Relaxed structures from a DFT study of Hf on Al's site next to N on O's site in Al2O3 (R-3c)

They can include metastable forms and reference structures, such as a clean host or a free molecule. Learned potentials proposed many of the starting structures, and made any amorphous part.

A periodic cell (Al75HfNO113), relaxed in DD-r2SCAN (32.2% exact exchange):
190
Lattice="4.7188 10.8976 -4.2966 7.0782 -9.5354 -4.2966 -11.797 -1.3622 -4.2966" pbc="T T T"
O -0.72 -1.465 -11.82
O 1.637 0.097 -11.806
O -0.926 1.36 -11.81
Al -0.005 0.002 -10.974
Al 0.014 -2.715 -10.501
Al -2.361 1.368 -10.507
Al 2.368 1.358 -10.489
O -3.803 -4.078 -9.661
O 0.933 -4.073 -9.662
O -1.635 -2.781 -9.677
O 3.087 -2.829 -9.663
O 5.44 -1.252 -9.666
O -3.994 -1.249 -9.67
O 0.726 -1.246 -9.666
O -1.442 0.012 -9.668
O 3.274 -0.006 -9.66
O 5.444 1.249 -9.669
O -3.991 1.251 -9.674
O 0.726 1.257 -9.674
O -1.642 2.835 -9.665
O 3.082 2.837 -9.675
O -3.807 4.088 -9.667
O 0.914 4.085 -9.67
O -1.644 5.342 -9.656
O -1.553 -5.192 -9.645
Al -4.776 -5.392 -8.782
Al 0.049 -5.43 -8.808
Al 2.361 -1.36 -8.825
Al 7.077 -1.354 -8.835
Al -2.356 -1.339 -8.832
Al -4.711 2.721 -8.837
Al -0.005 2.725 -8.83
Al 4.719 2.72 -8.836
Al -2.361 6.81 -8.826
Al 2.37 -4.073 -8.352
Al -4.709 -0.012 -8.368
Al 0.005 0.003 -8.353
Al 4.717 -0.001 -8.353
Al 9.441 0.013 -8.365
Al -2.36 4.088 -8.351
Al 2.359 4.085 -8.355
Al -4.716 8.151 -8.353
Al -4.768 -8.176 -8.345
Al -2.342 -4.056 -8.344
O -0.91 -9.555 -7.49
O -3.085 -8.275 -7.542
O -5.467 -6.693 -7.482
O -0.73 -6.704 -7.542
O -3.27 -5.445 -7.532
O 1.451 -5.445 -7.518
O -5.458 -4.188 -7.509
O -0.71 -4.185 -7.497
O 3.986 -4.189 -7.511
O -3.08 -2.608 -7.516
O 1.638 -2.611 -7.516
O 6.352 -2.606 -7.517
O -5.623 -1.371 -7.525
O -0.91 -1.358 -7.517
O 3.806 -1.361 -7.514
O 8.516 -1.326 -7.522
O -3.078 -0.11 -7.525
O 1.642 -0.113 -7.527
O 6.351 -0.106 -7.519
O -5.405 1.464 -7.529
O -0.726 1.474 -7.529
O 3.999 1.469 -7.533
O 8.712 1.476 -7.525
O -3.266 2.726 -7.517
O 1.445 2.724 -7.528
O 6.165 2.723 -7.527
O -5.43 3.977 -7.521
O -0.726 3.976 -7.527
O 4 3.977 -7.534
O 8.707 3.979 -7.519
O -7.788 5.573 -7.525
O -3.083 5.558 -7.514
O 1.636 5.56 -7.528
O -5.629 6.809 -7.514
O -0.917 6.81 -7.522
O -3.082 8.057 -7.516
Al -7.095 -6.809 -6.671
Al -2.363 -6.81 -6.677
Al 2.361 -6.813 -6.68
Al -4.716 -2.721 -6.677
Al 0.007 -2.716 -6.673
Al 4.714 -2.719 -6.679
Al 9.451 -2.639 -6.696
Al -7.001 1.318 -6.705
Al -2.355 1.36 -6.688
Al 2.362 1.361 -6.685
Al 7.079 1.364 -6.688
Al -4.714 5.448 -6.679
Al -0.004 5.45 -6.694
Al 4.717 5.443 -6.689
Al -2.355 9.523 -6.672
Al 2.357 -9.54 -6.209
Al -4.73 -5.456 -6.188
Al -0.003 -5.442 -6.199
Al 4.708 -5.441 -6.203
Al -7.076 -1.375 -6.207
Al -2.354 -1.366 -6.209
Al 2.357 -1.357 -6.203
Al 7.069 -1.356 -6.208
Al -4.706 2.731 -6.209
Al 0.001 2.72 -6.208
Al 4.729 2.722 -6.22
Al -2.36 6.81 -6.205
Al 2.356 6.804 -6.205
Al 7.072 6.809 -6.207
Hf -9.49 2.664 -6.146
O 3.07 -8.066 -5.373
O 0.908 -6.812 -5.38
O 5.59 -6.837 -5.387
O -1.639 -5.561 -5.376
O 3.074 -5.559 -5.37
O -8.718 -3.986 -5.365
O -3.997 -3.982 -5.374
O 0.723 -3.978 -5.363
O 5.413 -3.96 -5.358
O -6.163 -2.729 -5.369
O -1.446 -2.727 -5.369
O 3.261 -2.718 -5.363
O -8.714 -1.496 -5.363
O -3.987 -1.484 -5.371
O 0.72 -1.479 -5.371
O 5.437 -1.468 -5.367
O -6.308 0.085 -5.38
O -1.643 0.105 -5.38
O 3.082 0.106 -5.368
O 0.901 1.329 -5.416
O -3.803 1.36 -5.373
O 5.639 1.363 -5.375
O -6.351 2.606 -5.37
O -1.635 2.613 -5.369
O 3.101 2.602 -5.418
O -3.993 4.199 -5.368
O 0.707 4.225 -5.41
O 5.461 4.198 -5.392
O 3.274 5.434 -5.378
O -1.454 5.454 -5.372
O 0.71 6.719 -5.389
O 5.439 6.701 -5.372
O 3.078 8.278 -5.369
O 0.913 9.539 -5.376
O 7.611 -5.531 -5.294
O -8.426 1.216 -5.311
Al 2.34 4.04 -4.588
Al 4.699 -8.182 -4.54
Al -2.36 -4.087 -4.533
Al 2.354 -4.087 -4.53
Al -9.454 -0.067 -4.496
Al -4.7 -0.016 -4.536
Al -0.005 -0.006 -4.543
Al 4.717 0.007 -4.535
Al -2.36 4.089 -4.532
Al 4.714 8.173 -4.534
Al 2.355 -6.809 -4.06
Al -4.719 -2.73 -4.057
Al -0.003 -2.729 -4.054
Al 4.691 -2.714 -4.055
Al -2.378 1.356 -4.071
Al 2.343 1.364 -4.052
Al -0.005 5.463 -4.076
Al 4.735 5.453 -4.076
Al -7.052 1.33 -4.037
N 1.58 2.84 -3.282
O 3.904 4.065 -3.257
O 1.643 5.461 -3.269
O 1.634 -5.339 -3.226
O -0.916 -4.092 -3.223
O 3.795 -4.084 -3.217
O -3.083 -2.838 -3.226
O 1.631 -2.839 -3.217
O -5.441 -1.259 -3.221
O -0.729 -1.267 -3.221
O 3.99 -1.254 -3.215
O -3.278 -0.008 -3.228
O 1.433 -0.022 -3.223
O -5.433 1.246 -3.219
O -0.763 1.209 -3.231
O 4.019 1.236 -3.226
O -3.092 2.834 -3.23
O -0.946 4.108 -3.224
Al -0.071 2.681 -2.456
Al -2.362 -1.369 -2.391
Al 2.352 -1.368 -2.384
Al -0.001 -0.01 -1.912
O 0.912 -1.367 -1.069
O -1.64 -0.116 -1.075
O 0.709 1.47 -1.054

A periodic cell (Al75HfNO113, charge -1, net moment 1 μB), relaxed in DD-r2SCAN (32.2% exact exchange):
190
Lattice="4.7188 10.8976 -4.2966 7.0782 -9.5354 -4.2966 -11.797 -1.3622 -4.2966" pbc="T T T"
O -0.719 -1.461 -11.823
O 1.64 0.096 -11.806
O -0.93 1.363 -11.807
Al -0.001 0.007 -10.978
Al 0.006 -2.715 -10.503
Al -2.36 1.369 -10.507
Al 2.37 1.357 -10.498
O -3.808 -4.073 -9.663
O 0.937 -4.069 -9.662
O -1.639 -2.765 -9.683
O 3.088 -2.827 -9.664
O 5.438 -1.252 -9.666
O -3.997 -1.246 -9.669
O 0.725 -1.246 -9.666
O -1.443 0.015 -9.667
O 3.272 -0.008 -9.655
O 5.446 1.247 -9.662
O -3.989 1.25 -9.671
O 0.726 1.254 -9.67
O -1.644 2.835 -9.66
O 3.083 2.837 -9.674
O -3.806 4.088 -9.666
O 0.914 4.084 -9.673
O -1.644 5.343 -9.655
O -1.536 -5.149 -9.638
Al -4.773 -5.414 -8.808
Al 0.05 -5.433 -8.81
Al 2.358 -1.359 -8.824
Al 7.076 -1.354 -8.834
Al -2.358 -1.336 -8.833
Al -4.712 2.719 -8.834
Al -0.003 2.725 -8.829
Al 4.717 2.72 -8.835
Al -2.361 6.81 -8.827
Al -4.762 -8.17 -8.358
Al -2.342 -4.055 -8.353
Al 2.368 -4.072 -8.354
Al -4.712 -0.01 -8.361
Al 0.006 0.006 -8.354
Al 4.714 0 -8.351
Al 9.439 0.013 -8.364
Al -2.358 4.088 -8.351
Al 2.359 4.084 -8.364
Al -4.716 8.161 -8.355
O -0.899 -9.565 -7.469
O -3.087 -8.293 -7.523
O -5.475 -6.696 -7.471
O -0.724 -6.707 -7.546
O -3.272 -5.448 -7.541
O 1.451 -5.443 -7.517
O -5.455 -4.193 -7.515
O -0.709 -4.181 -7.491
O 3.978 -4.186 -7.512
O -3.076 -2.608 -7.517
O 1.637 -2.609 -7.516
O 6.339 -2.597 -7.522
O -5.616 -1.38 -7.53
O -0.908 -1.355 -7.516
O 3.802 -1.361 -7.513
O 8.512 -1.319 -7.523
O -3.076 -0.11 -7.522
O 1.641 -0.111 -7.525
O 6.348 -0.102 -7.518
O -5.402 1.462 -7.522
O -0.726 1.476 -7.528
O 3.997 1.47 -7.532
O 8.709 1.476 -7.523
O -3.264 2.726 -7.517
O 1.444 2.726 -7.532
O 6.164 2.723 -7.528
O -5.423 3.981 -7.525
O -0.726 3.979 -7.528
O 4 3.979 -7.54
O 8.699 3.978 -7.512
O -7.786 5.576 -7.529
O -3.083 5.558 -7.515
O 1.638 5.561 -7.534
O -5.627 6.812 -7.515
O -0.917 6.808 -7.526
O -3.08 8.055 -7.515
Al -7.097 -6.81 -6.669
Al -2.363 -6.817 -6.7
Al 2.358 -6.814 -6.681
Al -4.713 -2.728 -6.681
Al 0.007 -2.715 -6.672
Al 4.709 -2.72 -6.678
Al 9.44 -2.654 -6.708
Al -7.028 1.322 -6.694
Al -2.351 1.363 -6.683
Al 2.362 1.367 -6.676
Al 7.076 1.366 -6.684
Al -4.714 5.449 -6.681
Al 4.715 5.443 -6.69
Al 0 5.45 -6.691
Al -2.352 9.52 -6.668
Al 2.355 -9.541 -6.209
Al -4.731 -5.461 -6.201
Al -0.005 -5.442 -6.203
Al 4.712 -5.449 -6.203
Al -7.071 -1.37 -6.203
Al -2.35 -1.365 -6.21
Al 2.356 -1.351 -6.202
Al 7.067 -1.356 -6.208
Al -4.709 2.725 -6.21
Al 0.009 2.728 -6.2
Al 4.723 2.728 -6.215
Al -2.36 6.81 -6.207
Al 2.355 6.8 -6.204
Al 7.073 6.809 -6.208
Hf -9.44 2.688 -6.124
O 3.064 -8.069 -5.37
O 5.559 -6.853 -5.388
O 0.906 -6.811 -5.381
O -1.64 -5.56 -5.382
O 3.071 -5.559 -5.371
O -8.717 -3.99 -5.365
O -3.995 -3.987 -5.379
O 0.724 -3.977 -5.364
O 5.397 -3.954 -5.359
O -6.159 -2.733 -5.37
O -1.444 -2.726 -5.369
O 3.254 -2.714 -5.363
O -8.713 -1.506 -5.362
O -3.976 -1.491 -5.369
O 0.719 -1.477 -5.37
O 5.433 -1.466 -5.369
O -6.263 0.062 -5.383
O -1.638 0.106 -5.377
O 3.082 0.107 -5.369
O 0.9 1.327 -5.423
O -3.792 1.362 -5.371
O 5.638 1.365 -5.375
O -6.34 2.609 -5.366
O -1.632 2.616 -5.37
O 3.097 2.608 -5.421
O -3.993 4.2 -5.371
O 0.708 4.232 -5.414
O 5.475 4.203 -5.409
O 3.279 5.438 -5.385
O -1.459 5.457 -5.374
O 0.7 6.731 -5.408
O 5.442 6.704 -5.374
O 3.077 8.277 -5.37
O 0.911 9.54 -5.376
O 7.538 -5.554 -5.305
O -8.353 1.135 -5.314
Al 4.695 -8.185 -4.538
Al -2.359 -4.089 -4.536
Al 2.354 -4.086 -4.532
Al -9.451 -0.038 -4.517
Al -4.682 -0.02 -4.536
Al 0.001 0.003 -4.536
Al 4.714 0.007 -4.532
Al -2.361 4.09 -4.531
Al 2.342 4.056 -4.534
Al 4.716 8.173 -4.534
Al 2.353 -6.809 -4.06
Al -4.717 -2.733 -4.059
Al -0.002 -2.725 -4.054
Al 4.695 -2.716 -4.056
Al -2.366 1.362 -4.063
Al 4.738 5.449 -4.079
Al -0.01 5.464 -4.073
Al -7.049 1.31 -4.046
Al 2.345 1.38 -4.04
N 1.584 2.838 -3.281
O 3.954 4.046 -3.3
O 1.612 5.5 -3.305
O 1.632 -5.336 -3.23
O -0.914 -4.09 -3.227
O 3.794 -4.085 -3.217
O -3.08 -2.838 -3.23
O 1.632 -2.838 -3.217
O -5.433 -1.266 -3.214
O -0.729 -1.265 -3.221
O 3.993 -1.261 -3.214
O -3.272 -0.007 -3.226
O 1.436 -0.024 -3.226
O -5.43 1.242 -3.217
O -0.756 1.22 -3.224
O 4.029 1.221 -3.232
O -3.1 2.834 -3.233
O -0.961 4.111 -3.231
Al -2.36 -1.37 -2.389
Al 2.355 -1.365 -2.383
Al -0.036 2.714 -2.433
Al -0.003 0 -1.91
O 0.91 -1.37 -1.072
O -1.645 -0.122 -1.073
O 0.697 1.452 -1.041

A periodic cell (Al75HfNO113, charge +1, net moment 1 μB), relaxed in r2SCAN:
190
Lattice="4.7594 10.9914 -4.332 7.1392 -9.6175 -4.332 -11.8986 -1.3739 -4.332" pbc="T T T"
O -0.732 -1.487 -11.92
O 1.65 0.113 -11.922
O -0.92 1.372 -11.922
Al -0.004 -0.004 -11.082
Al 0.003 -2.751 -10.592
Al -2.382 1.373 -10.588
Al 2.376 1.373 -10.587
O -1.648 -2.859 -9.752
O 3.105 -2.86 -9.755
O -4.028 -1.265 -9.751
O 0.723 -1.265 -9.765
O 5.487 -1.261 -9.751
O -1.462 -0.003 -9.755
O 3.299 0 -9.753
O 0.723 1.263 -9.759
O -1.654 2.858 -9.751
O 0.922 4.119 -9.751
O -1.642 -5.376 -9.742
O -3.829 -4.125 -9.747
O 0.923 -4.124 -9.747
O -4.029 1.263 -9.744
O 5.479 1.263 -9.738
O 3.106 2.853 -9.743
O -3.837 4.115 -9.742
O -1.652 5.381 -9.742
Al -4.763 -5.489 -8.896
Al 0.006 -5.489 -8.896
Al -2.38 -1.379 -8.913
Al 2.37 -1.375 -8.935
Al 7.137 -1.371 -8.912
Al -4.756 2.747 -8.902
Al -0.008 2.746 -8.921
Al 4.759 2.755 -8.914
Al -2.377 6.861 -8.897
Al -4.76 -8.236 -8.404
Al -2.379 -4.126 -8.422
Al 2.379 -4.126 -8.426
Al -4.74 0.01 -8.417
Al -0.02 -0.004 -8.441
Al 4.758 -0.01 -8.425
Al 9.517 0.002 -8.424
Al -2.38 4.124 -8.421
Al 2.377 4.127 -8.428
Al -4.765 8.24 -8.408
O -0.924 -9.619 -7.582
O -3.107 -8.357 -7.585
O -5.492 -6.761 -7.572
O -0.73 -6.764 -7.582
O -3.302 -5.496 -7.58
O 1.458 -5.497 -7.578
O -5.492 -4.242 -7.576
O -0.73 -4.239 -7.582
O 4.024 -4.233 -7.58
O -3.103 -2.644 -7.582
O 1.64 -2.647 -7.592
O 6.412 -2.635 -7.586
O -5.635 -1.398 -7.578
O -0.927 -1.377 -7.588
O 3.84 -1.398 -7.606
O 8.597 -1.366 -7.584
O -3.105 -0.114 -7.583
O 1.63 -0.127 -7.624
O 6.405 -0.114 -7.578
O -5.464 1.496 -7.568
O -0.742 1.488 -7.597
O 4.011 1.463 -7.552
O 8.789 1.485 -7.581
O 6.208 2.738 -7.579
O -3.294 2.753 -7.577
O 1.441 2.753 -7.594
O -5.484 4.01 -7.576
O -0.732 4.017 -7.582
O 4.033 4.01 -7.593
O 8.788 4.007 -7.578
O -7.863 5.606 -7.582
O -3.109 5.608 -7.58
O 1.651 5.607 -7.583
O -5.681 6.866 -7.58
O -0.925 6.872 -7.58
O -3.111 8.136 -7.586
Al 2.321 1.362 -6.811
Al -7.14 -6.876 -6.735
Al -2.381 -6.868 -6.741
Al 2.379 -6.868 -6.733
Al -4.74 -2.771 -6.734
Al -0.014 -2.755 -6.747
Al 4.769 -2.757 -6.743
Al 9.527 -2.725 -6.74
Al -7.077 1.431 -6.684
Al -2.383 1.371 -6.745
Al 7.142 1.367 -6.739
Al -4.758 5.499 -6.74
Al -0.001 5.506 -6.743
Al 4.758 5.498 -6.746
Al -2.379 9.615 -6.739
Al -4.763 -5.503 -6.252
Al 0 -5.498 -6.253
Al 4.739 -5.487 -6.252
Al -2.391 -1.383 -6.267
Al 2.377 -1.437 -6.309
Al 7.158 -1.383 -6.268
Al -4.732 2.76 -6.251
Al -0.031 2.769 -6.279
Al 4.767 2.753 -6.268
Al 7.139 6.845 -6.253
Al -2.382 6.87 -6.254
Al 2.376 6.889 -6.27
Al 2.374 -9.614 -6.246
Al -7.092 -1.377 -6.212
Al -9.529 2.791 -6.229
N 3.202 0.068 -5.486
O 0.858 1.35 -5.464
O 3.091 2.739 -5.458
O 3.106 -8.134 -5.406
O 0.921 -6.87 -5.414
O 5.672 -6.868 -5.411
O -1.652 -5.611 -5.418
O 3.103 -5.613 -5.41
O 7.858 -5.6 -5.393
O -8.787 -4.022 -5.412
O -4.03 -4.016 -5.415
O 0.727 -4.014 -5.415
O 5.488 -4.022 -5.41
O -6.21 -2.757 -5.405
O -1.46 -2.75 -5.422
O 3.306 -2.775 -5.42
O -8.787 -1.477 -5.437
O -4.03 -1.49 -5.409
O 0.729 -1.492 -5.427
O 5.527 -1.527 -5.416
O -6.389 0.121 -5.376
O -1.676 0.106 -5.426
O -8.603 1.375 -5.435
O -3.834 1.379 -5.408
O 5.692 1.377 -5.404
O -6.396 2.646 -5.404
O -1.655 2.639 -5.411
O -4.026 4.239 -5.411
O 0.721 4.244 -5.418
O 5.486 4.232 -5.41
O -1.461 5.5 -5.413
O 3.312 5.533 -5.426
O 0.728 6.764 -5.423
O 5.494 6.756 -5.414
O 3.107 8.361 -5.419
O 0.918 9.62 -5.415
Al 4.752 -8.245 -4.566
Al -2.38 -4.124 -4.581
Al 2.375 -4.134 -4.572
Al 4.883 -0.062 -4.563
Al -9.518 0.001 -4.563
Al -4.742 0.001 -4.557
Al -0.068 -0.045 -4.604
Al -2.381 4.128 -4.569
Al 2.37 4.237 -4.596
Al 4.755 8.237 -4.572
Al 2.378 -6.878 -4.086
Al 0 -2.762 -4.093
Al 4.756 -2.773 -4.092
Al -4.76 -2.747 -4.085
Al -7.129 1.369 -4.063
Al -2.386 1.384 -4.09
Al -0.014 5.507 -4.091
Al 4.775 5.5 -4.09
Hf 2.418 1.403 -3.989
O -0.923 -4.123 -3.256
O -3.113 -2.861 -3.251
O -0.758 -1.276 -3.26
O -0.713 1.257 -3.258
O 3.828 4.118 -3.25
O 1.654 5.431 -3.259
O 1.65 -5.396 -3.246
O 3.835 -4.131 -3.243
O 1.651 -2.881 -3.247
O -5.486 -1.262 -3.24
O 4.04 -1.257 -3.246
O 1.408 -0.136 -3.241
O -3.3 0.007 -3.246
O -5.484 1.265 -3.231
O 4.207 1.279 -3.177
O -3.109 2.86 -3.242
O 1.561 3.005 -3.218
O -0.938 4.134 -3.243
Al -2.398 -1.376 -2.409
Al 2.398 -1.443 -2.37
Al -0.068 2.77 -2.366
Al -0.026 -0.029 -1.909
O 0.923 -1.385 -1.072
O -1.66 -0.109 -1.083
O 0.741 1.479 -1.116

A periodic cell (Al75HfNO113), relaxed in r2SCAN:
190
Lattice="4.7594 10.9914 -4.332 7.1392 -9.6175 -4.332 -11.8986 -1.3739 -4.332" pbc="T T T"
O -0.726 -1.478 -11.918
O 1.651 0.098 -11.904
O -0.934 1.372 -11.907
Al -0.005 0.002 -11.066
Al 0.013 -2.739 -10.586
Al -2.381 1.38 -10.591
Al 2.388 1.37 -10.573
O -1.649 -2.808 -9.756
O -4.025 1.262 -9.754
O 0.732 1.267 -9.753
O 3.108 2.861 -9.754
O -1.57 -5.242 -9.726
O -3.836 -4.113 -9.739
O 0.941 -4.109 -9.742
O 3.114 -2.854 -9.742
O -4.029 -1.259 -9.75
O 0.732 -1.257 -9.746
O 5.487 -1.263 -9.746
O -1.454 0.011 -9.748
O 3.302 -0.006 -9.74
O 5.491 1.259 -9.748
O -1.657 2.86 -9.744
O -3.839 4.123 -9.746
O 0.922 4.12 -9.749
O -1.658 5.388 -9.735
Al 0.047 -5.479 -8.885
Al -4.815 -5.438 -8.856
Al -2.376 -1.352 -8.907
Al 2.381 -1.372 -8.9
Al 7.139 -1.365 -8.909
Al -4.752 2.745 -8.912
Al -0.005 2.748 -8.905
Al 4.76 2.744 -8.911
Al -2.381 6.869 -8.901
Al -4.808 -8.246 -8.411
Al -2.363 -4.092 -8.412
Al 2.39 -4.109 -8.419
Al -4.75 -0.012 -8.435
Al 0.005 0.002 -8.419
Al 4.758 -0.001 -8.42
Al 9.522 0.012 -8.431
Al -2.38 4.123 -8.418
Al 2.38 4.12 -8.422
Al -4.757 8.222 -8.42
O -0.918 -9.637 -7.553
O -3.113 -8.348 -7.602
O -0.736 -6.762 -7.602
O -3.299 -5.49 -7.592
O 1.463 -5.493 -7.58
O -5.505 -4.224 -7.571
O -0.717 -4.222 -7.56
O 4.021 -4.225 -7.573
O -3.106 -2.63 -7.578
O 1.652 -2.633 -7.577
O 6.407 -2.628 -7.579
O -5.672 -1.382 -7.587
O -0.917 -1.37 -7.579
O 3.838 -1.373 -7.576
O 8.59 -1.339 -7.584
O -3.105 -0.112 -7.587
O 1.656 -0.114 -7.588
O 6.406 -0.107 -7.581
O -5.452 1.477 -7.591
O -0.732 1.487 -7.591
O 4.033 1.482 -7.595
O 8.787 1.489 -7.587
O -3.295 2.749 -7.579
O 1.457 2.748 -7.59
O 6.219 2.746 -7.589
O -5.477 4.011 -7.583
O -0.732 4.01 -7.589
O 4.035 4.011 -7.596
O 8.783 4.013 -7.581
O -7.856 5.62 -7.587
O -3.109 5.606 -7.576
O 1.65 5.608 -7.59
O -5.677 6.868 -7.576
O -0.925 6.869 -7.584
O -3.109 8.127 -7.577
O -5.513 -6.751 -7.544
Al 9.531 -2.667 -6.752
Al -7.064 1.333 -6.762
Al -0.003 5.496 -6.751
Al -7.156 -6.868 -6.728
Al -2.383 -6.868 -6.735
Al 2.381 -6.871 -6.737
Al -4.756 -2.745 -6.734
Al 0.007 -2.74 -6.73
Al 4.755 -2.742 -6.736
Al -2.375 1.371 -6.746
Al 2.382 1.372 -6.741
Al 7.14 1.376 -6.746
Al -4.754 5.495 -6.736
Al 4.757 5.489 -6.746
Al -2.375 9.605 -6.729
Al 2.377 -9.622 -6.259
Al 4.75 -5.488 -6.252
Al -7.137 -1.386 -6.256
Al -2.375 -1.378 -6.259
Al 2.378 -1.369 -6.253
Al 7.13 -1.367 -6.257
Al 0.001 2.743 -6.257
Al 4.77 2.746 -6.269
Al -4.746 2.754 -6.258
Al -2.38 6.869 -6.254
Al 2.377 6.863 -6.254
Al 7.133 6.868 -6.256
Al -4.77 -5.503 -6.236
Al -0.003 -5.489 -6.249
Hf -9.576 2.682 -6.199
O 0.909 1.341 -5.461
O 3.127 2.624 -5.462
O 0.713 4.26 -5.453
O 3.097 -8.135 -5.417
O 0.916 -6.87 -5.424
O 5.641 -6.895 -5.431
O -1.653 -5.609 -5.42
O 3.101 -5.606 -5.415
O -8.793 -4.019 -5.41
O -4.032 -4.016 -5.418
O 0.73 -4.012 -5.408
O 5.461 -3.994 -5.402
O -6.216 -2.752 -5.413
O -1.458 -2.75 -5.413
O 3.289 -2.742 -5.408
O -8.79 -1.507 -5.408
O -4.022 -1.496 -5.416
O 0.726 -1.492 -5.415
O 5.484 -1.481 -5.412
O -6.365 0.087 -5.424
O -1.657 0.106 -5.424
O 3.109 0.108 -5.412
O -8.502 1.232 -5.354
O -3.836 1.371 -5.418
O 5.687 1.375 -5.419
O -6.405 2.628 -5.415
O -1.649 2.635 -5.413
O -4.028 4.235 -5.412
O 5.507 4.234 -5.436
O -1.466 5.501 -5.415
O 3.302 5.481 -5.421
O 0.716 6.776 -5.433
O 5.486 6.758 -5.416
O 3.104 8.35 -5.414
O 0.921 9.621 -5.42
O 7.683 -5.578 -5.336
Al 4.74 -8.252 -4.579
Al -2.38 -4.123 -4.573
Al 2.374 -4.122 -4.57
Al -4.741 -0.016 -4.576
Al -0.005 -0.006 -4.583
Al 4.757 0.007 -4.574
Al -2.38 4.124 -4.571
Al 2.36 4.075 -4.625
Al 4.755 8.244 -4.573
Al -9.537 -0.066 -4.535
Al 2.376 -6.868 -4.091
Al -4.76 -2.753 -4.088
Al -0.003 -2.753 -4.086
Al 4.732 -2.738 -4.087
Al -7.113 1.342 -4.068
Al -2.398 1.367 -4.103
Al 2.363 1.376 -4.083
Al -0.006 5.511 -4.108
Al 4.775 5.5 -4.107
O 1.648 -5.385 -3.253
O -3.11 -2.863 -3.253
O -3.307 -0.008 -3.255
O -0.769 1.22 -3.259
O 4.053 1.248 -3.252
O -3.118 2.858 -3.256
N 1.597 2.864 -3.308
O -0.952 4.142 -3.25
O 3.937 4.102 -3.284
O 1.656 5.506 -3.295
O -0.924 -4.127 -3.249
O 3.828 -4.119 -3.244
O 1.646 -2.863 -3.243
O -5.488 -1.27 -3.248
O -0.735 -1.277 -3.248
O 4.024 -1.264 -3.241
O 1.445 -0.021 -3.25
O -5.48 1.257 -3.245
Al -0.068 2.704 -2.48
Al -2.382 -1.381 -2.413
Al 2.372 -1.379 -2.406
Al -0.001 -0.01 -1.925
O 0.92 -1.379 -1.078
O -1.655 -0.117 -1.084
O 0.715 1.483 -1.063
